First-principles data

Q: What does r²SCAN+rVV10 give for aminated monoclinic HfO2(001), with 3.8 bridging NH2 and 3.8 bridging OH per nm², after replacing 3.8 NH2 per nm² by Cl (1.05 nm² surface cell) (remark: the starting surface has a lower form)?
A: The mean Bader charge (added Cl bonded to 1 Hf) is -0.70 e and the mean Cl-Hf bond length (added Cl bonded to 1 Hf) is 2.461 Å.

Q: What does r²SCAN+rVV10 give for F-covered Cu(110) at a coverage of 16.7 F atoms/nm², starting from the clean surface (0.72 nm² surface cell) (remark: a rebuilt layer, which a real surface needn't reach)?
A: The mean Bader charge (added F bonded to 3 Cu, with at least one of those over 0.6 Å above it) is -0.72 e and the mean F-Cu bond length (added F bonded to 3 Cu, with at least one of those over 0.6 Å above it) is 2.027 Å.

Task: estimate the r²SCAN+rVV10 result for a rearranged form of amorphous Si3N4 with NH2 and NH, after adsorbing 6.9 HCl per nm² (1.16 nm² cell) (remark: a rebuilt layer, which a real surface needn't reach; one patch of a glass that a learned potential made).
Answer: mean Bader charge (added H bonded to 1 N) 0.46 e and mean H-N bond length (added H bonded to 1 N) 1.034 Å